Simulation summary

Si in No. 227, La_i at the undissociated 60° dislocation core, Burgers vector 1/2⟨110⟩, line along ⟨110⟩, glide plane (111), core structure: glide set, with a 5/7 ring and its core atoms paired along the line, one defect per 15.4 Å of line by DFT-r2SCAN → nearest-neighbor distance of La at the dislocation core, charge state +1 2.78 Å, net atomic charge of La at the dislocation core from Löwdin population analysis, charge state +1 0.33 e, distance of the lowest-energy site from the dislocation core centre, charge state +1 1.2 Å, percentage excess in Voronoi volume, in the pristine core, at its preferred site in charge state +1 8.9 %